Computed values

formula & space group & functional & theoretical electronic band gap [eV] \\
\hline
Na2BaSnBr6 & R3 & HSE06 & 4.27 \\